DFT (PBE) predicts that antiperovskite Ca3PbO [Pm-3m] has a maximum zone-centre vibrational frequency of the computational cell of 269.4 1/cm. MACE-MPA-0 (machine-learned potential) predicts that SnPbS2 [P4/mmm] has a maximum zone-centre vibrational frequency of the computational cell of 125.8 1/cm. DFT (PBE) predicts that Hf3ZrO8 [I-42m] has a maximum zone-centre vibrational frequency of the computational cell of 691.8 1/cm and a mixing energy relative to HfO2 and ZrO2 in the P42/nmc structure of 0.258 meV/atom. DFT (PBE) predicts that a sheet of PbBr2 has a maximum zone-centre vibrational frequency of the computational cell of 133.5 1/cm. DFT (PBEsol) gives SrCaTiMnO6 [Pmmm] a maximum zone-centre vibrational frequency of the computational cell of 809.0 1/cm and a largest local magnetic moment (spin contribution) of 2.564 μB. DFT (PBE) predicts that PbAs2O6 [P-31m] has a maximum zone-centre vibrational frequency of the computational cell of 693.0 1/cm. SevenNet-0 (machine-learned potential) predicts that Ge2Sb2Se2TeS2 [Cm] has a maximum zone-centre vibrational frequency of the computational cell of 234.9 1/cm. r2SCAN meta-GGA gives BaTe2S [P-42_1m] a maximum zone-centre vibrational frequency of the computational cell of 310.6 1/cm. MACE-MPA-0 (machine-learned potential) gives BaSrZrSnO6 [I-4] a maximum zone-centre vibrational frequency of the computational cell of 715.5 1/cm. SevenNet-0 (machine-learned potential) predicts that rock salt aluminium nitride has a maximum zone-centre vibrational frequency of the computational cell of 713.5 1/cm. DFT (PBE) gives K2NaAu3Sb2 [R-3m] a maximum zone-centre vibrational frequency of the computational cell of 193.2 1/cm. revPBE gives lanthanum indium oxide (LaInO3) [R-3c] a maximum zone-centre vibrational frequency of the computational cell of 590.4 1/cm.